Simulation summary

crystal  space group  case  functional  remark  result
tetragonal ordered Ta0.5Nb0.5C  P4/mmm  +1.5% uniaxial strain along [110]  WC  without LO-TO splitting  top zone-centre optical mode 628 cm⁻¹
trigonal ordered In0.5Al0.5P  P3m1  -  PBEsol  -  hole conductivity effective mass (directional harmonic mean) 0.297 m0; shear modulus (VRH average) 36.97 GPa; aggregate Young's modulus Y (VRH) 95.37 GPa; elastic modulus C11 128.5 GPa; elastic modulus C12 54.03 GPa
monoclinic LaO6Pb2Ta  C2/m  -  PBEsol  -  cell parameter a 10.04 Å; cell length b 5.892 Å; unit-cell edge length c 6.188 Å; density ρ 9.036 g/cc; mean nearest-neighbor separation 2.128 Å; lattice angle β of the conventional cell 123.5 °
orthorhombic CoMoSi4  Cmmm  -  r²SCAN  -  net magnetization 0.32 μ_B/atom